DFT results

Calculations on the Si-vacancy pair ($\mathrm{Si_{Ga}}$–$\mathrm{V_{Ga}}$) in InGaZnO$_{4}$ (space group P2/m, no. 10) (Ga and Zn ordered in rows, charge -1, spin 1/2, about C1 symmetry, nucleus: O with 2 Ga at 1.89 to 2.20 Å and 2 Zn at 1.98 to 1.99 Å, 2.55 Å from the atom with the most spin) with PBEsol on HSE06 geometries (remark: this charge is never the stable one; the sign means little, as η is near 1) yield a ¹⁷O quadrupole coupling constant of 3.33 MHz.
Calculations on the gas-phase reaction Sn(OMe)2 → SnH(OMe) + HCHO with ωB97M(2)//PBE0-D3(BJ) (remark: not checked against measurements) yield a ΔrH(298 K) of 175.7 kJ/mol.
Calculations on Mo(cyclo[C(CHCH3)CHCHCHCHCH])(PhEt) adsorbed on Mo(110) precovered with 4.6 CN per nm² (1.75 nm² cell, PhEt: ethylbenzene) with RPBE//rev-vdW-DF2 (remark: the same calculation in rev-vdW-DF2 missed its lab check on clean surfaces; it binds differently on the clean surface) yield an adsorption energy relative to that on the clean surface (positive = destabilized) of 3.36 eV.
With ωB97M-V/SMD//B3LYP-D4, we obtain for the third transition state in the aqueous cleavage of the Si-N bond of Si(NH2)2(OH)-NHSiH3 (a cluster model of silicon nitride) by water (helped by H2PO4⁻) (3 further explicit waters, etchant at 1 mol/L, associative path; at this point: Si-O forms) a Wiberg bond index (WBI) for the Si-N bond to the departing group of 0.72, an IAO-derived charge of the silicon center of 1.78 e, a leaving-nitrogen IAO charge of -1.20 e and a Wiberg bond index of the forming Si–O bond of 0.12.
Calculations on heavily doped Ge (Fd-3m) with Al substituting for 0.463% of the host atoms (2.0×10²⁰ cm⁻³) (periodic array of neutral dopants, at the undoped r2SCAN lattice, conduction band edge taken at L) with r2SCAN (remark: the same calculation in HSE06 missed its lab check) yield a Δm*$_{opt}$/m*$_{opt}$ due to SOC (undoped host, rigid bands, same p) of 19 %.
With r²SCAN+rVV10, we obtain for the band of the bend of SiH bonded to three Si (6 modes per cell) at the reacting site before the step Cl* + H* → HCl(g) (at two bonded surface atoms (Si-Cl and Si-H)) on H-terminated Si(110) (apart from the reaction site) (cell area 1.3 nm²) (remark: not checked against measurements; this method's intensities are noisy on Si and Ge, and weak ones by twofold or more) an infrared intensity I$_{⊥}$ (per cell, field perpendicular to the surface plane) of 4.0 km/mol.
With r²SCAN+rVV10 on rev-vdW-DF2 geometries, we obtain for an ordered monolayer of the silanetriol C18H40O3Si (O-H* + R-Si(OH)3 → O-Si(OH)2R* + H2O, R = octadecyl) on hydroxylated α-Al2O3(0001), with 15.3 bridging OH per nm² (3.41 molecules per nm², 2 per cell) (remark: not checked against measurements; the silanes aren't cross-linked) a reaction energy per molecule relative to the uncoated surface and gas-phase molecules (negative = favorable) of -1.83 eV.
With LAK on r²SCAN geometries, we obtain for an O atom (bonded to 1 In and 3 Zn at 1.98 to 2.05 Å) in amorphous mixed oxide of indium, gallium and zinc in the atomic proportions 1:1:4 (non-defective cell, melt-quench realization 3) (remark: such values missed their lab check; a learned potential made the glass) a ¹⁷O quadrupolar coupling constant C_Q of 1.78 MHz.
Calculations on the reaction Co(iPr-amd)2* → Co(iPr-amd)* + iPr-amd* on Al/Co-terminated CoAl(110) (iPr-amd: N,N'-diisopropylacetamidinate) with harmonic transition-state theory on optB88-vdW//rev-vdW-DF2 (remark: the same calculation in rev-vdW-DF2 missed its lab check on barriers; the saddle has no imaginary mode on a rigid slab; the program warned about an electronic state; DFT didn't follow the whole path) yield a reactive sticking coefficient at 300 °C (log10) of 0.0.
Calculations on one Kr atom in a-SiO$_{2}$ with r²SCAN on r²SCAN+rVV10 geometries (remark: not checked against measurements; a learned potential made the glass) yield an E(host + gas) − E(host) − E(free gas) at the most stable site (median of 5 cells) of -0.07 eV.
Calculations on HfCl4 adsorbed on a full inhibitor layer of 3-hexyne (bound by hexyne → C6H9* + ½ H2; 2.8 per nm²), less one molecule per cell, on TiN(100) (clean surface) (1.78 nm² periodic slab, gas held at 10 Pa) with transition-state theory on optB88-vdW//r²SCAN+rVV10 (remark: not checked against measurements; its electronic state is in doubt; with estimated vibrations) yield a base-10 logarithm of the equilibrium fractional coverage of the intact adsorbate at 250 °C, without reactions of 0.0.
Calculations on CH$_{4}$ adsorbed on I-precovered Ir(111) with 5.8 I atoms per nm² (surface cell area 1.03 nm²) with RPBE//rev-vdW-DF2 (remark: the same calculation in rev-vdW-DF2 missed its lab check on clean surfaces) yield an E$_{ad}$ (negative = bound) of 0.13 eV and an adsorption energy relative to that on the clean surface (positive = destabilized) of 0.03 eV.
Calculations on the band of the bend of OH bonded to two In (one mode per cell) at the reacting site before the step O-H* + HfCl4 → O-HfCl3* + HCl on hydroxylated cubic bixbyite In$_{2}$O$_{3}$(111) at a bridging OH coverage of 3.4 per nm² (cell area 1.8 nm²) with PBEsol (remark: such values missed their lab check in r2SCAN+rVV10) yield a band position (harmonic approximation) of 750 cm^-1.
With rev-vdW-DF2, we obtain for intralayer Fe interstitial in free-standing monolayer 2H-WSe$_{2}$ a charge state with the lowest formation energy at midgap E$_{F}$ of 0.00 e.
Calculations on Ru$_{3}$(CO)$_{10}$(NO)$_{2}$ (solid) (crystal of discrete molecules packed in P21/c, 4 f.u. in the primitive cell) with rev-vdW-DF2 (remark: this method missed its lab check on differences between like compounds; the crystal wasn't fully relaxed; this functional's sublimation energies depend on the pseudopotentials) yield a ΔE$_{sub}$ (static, no vibrations) of 104.5 kJ/mol, a ΔH$_{sub}$(298 K) estimated as ΔE$_{static}$ − 2RT of 99.5 kJ/mol, a static sublimation energy without molecular relaxation of 110.3 kJ/mol and a ΔE$_{intra}$ (crystal conformation → relaxed gas-phase conformation) of -5.8 kJ/mol.
With LAK on r²SCAN geometries, we obtain for an O atom (bonded to 4 In at 2.16 to 2.32 Å) in amorphous ternary oxide containing indium and zinc in a mole ratio of 1 to 3 (non-defective cell, melt-quench realization 1) (remark: such values missed their lab check; a learned potential made the glass) a ¹⁷O quadrupolar coupling constant C_Q of -2.07 MHz.
Calculations on the Ag interstitial in α-GaN (overall spin moment 1 μB when the defect charge is +2, 0 μB when it is +1) with HISS (remark: such values missed their lab check) yield a vertical transition energy for radiative electron capture, initial charge state +2 of 2.88 eV, a vertical photoionisation energy for electron release from charge state +1 of 4.04 eV and a vertical photoionization energy for hole emission from charge state +2 of 1.18 eV.
With HSE06 at r²SCAN's lattice, we obtain for B on Si's site next to interstitial H in 4H-SiC (space group P63mc) (4H polytype, charge 0, C3v symmetry) a length of the H–C bond at the defect center in a supercell of 96 lattice sites with single-k-point sampling of 1.087 Å and a length of the B–H bond at the defect center in a supercell of 96 lattice sites with single-k-point sampling of 1.566 Å.
With r2SCAN, we obtain for cleavage on the (110) plane of Nb (space group Im-3m) (cut between atomic planes 2.34 Å apart) an unrelaxed separation energy at an opening displacement of 0.15 Å of 0.069 J/m2, an unrelaxed separation energy at an opening displacement of 0.3 Å of 0.266 J/m2, an unrelaxed separation energy at an opening displacement of 0.45 Å of 0.560 J/m2, an unrelaxed separation energy at an opening displacement of 0.6 Å of 0.912 J/m2, an unrelaxed separation energy at an opening displacement of 0.8 Å of 1.417 J/m2 and an unrelaxed separation energy at an opening displacement of 1.05 Å of 2.035 J/m2.
Calculations on [1$\bar{2}$10](10$\bar{1}$6) STGB of hcp Re with r2SCAN (remark: not checked against measurements; may depend on the cell's size) yield a work of separation of 5.13 J/m2.
Calculations on substitutional Au in W (space group Im$\bar{3}$m, no. 229) with r2SCAN yield a ΔV$_{rel}$, 216-site supercell of 1.5 Å^3, a shortest defect–W distance of 2.80 Å and a Bader net charge of the gold atom forming the defect of -1.07 e.
Calculations on the Mg-H pair ($\mathrm{Mg_{Hf}}$–$\mathrm{H_{i}}$) in ordered Hf$_{0.5}$Zr$_{0.5}$O$_{2}$ (space group Pc, no. 7) (polar orthorhombic phase, Hf and Zr in alternate (001) planes, charge -1, C1 symmetry, local vibrational mode: the 2nd highest of 2, a bend or wag of H across its bond to O) with PBEsol at r²SCAN's lattice yield a harmonic wavenumber ν̃ of 877 cm^-1.
With r²SCAN with HSE06 band edges, we obtain for the Mo interstitial in yttrium aluminum garnet (Y$_{3}$Al$_{5}$O$_{12}$) (μ$_{i}$ = μ$_{i}$(pure element) for every species) (remark: a lower state may be missing; an unsure finite-size correction; not checked against measurements) a midgap formation energy of 5.46 eV and a ground-state defect charge for E$_{F}$ − E$_{V}$ = E$_{g}$/2 of 3 e.
Calculations on a free-standing ZrO$_{2}$ slab (parent phase: monoclinic P21/c, orientation: (011), cation layers: 8) (3 O replaced by NH on each surface per 38 Å² cell) with HSE06 on r²SCAN+rVV10 geometries (remark: not checked against measurements; sensitive to the arrangement of H) yield a magnitude of the vacuum-level step across the film of 0.00 eV and a change in ionization potential relative to the bare film (from the bulk VBM, averaged over both surfaces) of -0.69 eV.